Be4SiC3N8 [C2] / r2SCAN / average bond length from C to its 2 closest atoms 1.229 Å / average bond length from Si to its 2 closest atoms 1.650 Å